Calculations on CoAsP (P21) (-2.4% biaxial strain in the (001) plane) with PET-OMat-S (machine-learned potential) yield a strain energy per atom of 18.83 meV per atom and an average in-plane stress (σxx + σyy)/2 (tensile > 0) of -9.003 GPa.
Calculations on A15 Mo3Ga (Pm-3n) (+2.25% biaxial strain in the (001) plane) with MACE-MPA-0 (machine-learned potential) yield a strain energy per atom of 21.65 meV per atom and an average in-plane stress (σxx + σyy)/2 (tensile > 0) of 9.557 GPa.
Calculations on MnFeNi2 (Pmmm) (-3.6% biaxial strain in the (001) plane) with SevenNet-l3i5 (machine-learned potential) yield a strain energy per atom of 28.96 meV per atom and an average in-plane stress (σxx + σyy)/2 (tensile > 0) of -12.02 GPa.
With PET-OMAD-S (machine-learned potential), we obtain for 3C-CSi (F-43m) (+0.75% biaxial strain parallel to (110)) a strain energy per atom of 1.878 meV per atom and an average in-plane stress (σxx + σyy)/2 (tensile > 0) of 3.863 GPa.
With PET-MAD-S 1.6 (machine-learned potential), we obtain for yttrium scandium aluminum nitride (Y6ScAlN8) (P2/m) (+1.5% [100] uniaxial strain) a strain energy per atom of 2.069 meV per atom and a uniaxial stress (tension positive) of 3.245 GPa.
Calculations on an atomically thin sheet of BNO2 (uniaxially strained in-plane by -0.5%, normal to a shortest lattice vector) with LDA yield a strain energy per atom of 0.250 meV per atom and a uniaxial stress as force per unit width (positive for tension) of -0.760 N/m.
With LDA, we obtain for CuAu-ordered AlGaN2 (-1% biaxial strain parallel to (001)) a strain energy per atom of 2.022 meV per atom and an average in-plane stress (σxx + σyy)/2 (tensile > 0) of -2.853 GPa.
With SevenNet-l3i5 (machine-learned potential), we obtain for Ge3N8Zr3 (R3) (+2.4% biaxial strain parallel to (0001)) (remark: doubtful: it relaxed to a cell whose proportions differ from the given one's by over 8%) a strain energy per atom of 9.822 meV per atom and an average in-plane stress (σxx + σyy)/2 (tensile > 0) of 4.549 GPa.
With GFN1-xTB (tight binding), we obtain for tin silicide (Sn3Si7) (R3m) (-0.75% biaxial strain parallel to (0001)) a strain energy per atom of 1.193 meV per atom and an average in-plane stress (σxx + σyy)/2 (tensile > 0) of -0.909 GPa.
Calculations on As4BGaIn2 (I-4) (+2% biaxial strain parallel to (100)) with PBEsol yield a strain energy per atom of 5.884 meV per atom and an average in-plane stress (σxx + σyy)/2 (tensile > 0) of 2.155 GPa.
With PBE, we obtain for lead titanium oxide (PbTiO3) (Amm2) (+1.5% biaxial strain in (001), no Poisson relaxation) a strain energy per atom of 5.007 meV per atom and an average in-plane stress (σxx + σyy)/2 (tensile > 0) of 4.345 GPa.
Calculations on a sheet of WS2 (+2% uniaxial strain in its plane, at right angles to a shortest lattice vector, other dimensions held) with PBEsol yield a strain energy per atom of 5.103 meV per atom and a uniaxial stress as force per unit width (positive for tension) of 2.900 N/m.
With PBE, we obtain for an atomically thin sheet of Mo3SSe7W (in-plane εxx = εyy = +2%) a strain energy per atom of 10.13 meV per atom and an average in-plane stress (tensile positive) of 2.573 N/m.
With MACE-MPA-0 (machine-learned potential), we obtain for scandium tantalum vanadium oxide (Sc2TaVO8) (I-4) (-3% biaxial strain in (001), no Poisson relaxation) a strain energy per atom of 29.83 meV per atom and an average in-plane stress (σxx + σyy)/2 (tensile > 0) of -15.31 GPa.
With PET-OMat-S (machine-learned potential), we obtain for barium nickel arsenide (BaNi2As2) (C2/m) (+1.6% biaxial strain in (001), no Poisson relaxation) a strain energy per atom of 4.431 meV per atom and an average in-plane stress (σxx + σyy)/2 (tensile > 0) of 2.030 GPa.
With PET-OMat-S (machine-learned potential), we obtain for manganese iron silicide (Mn3FeSi4) (R3) ([1-100], [11-20] shear strain component = +1.5%) a strain energy per atom of 1.025 meV per atom and a shear stress component of 1.959 GPa.